{"formula": "Cu2ICl", "sg": "P-4m2", "xc": "GFN1-xTB (tight binding)", "remark": "doubtful: the cell and its end members may not have kept one structure", "E_mix (ref. CuI and CuCl, both F-43m) [meV/atom]": 18.03}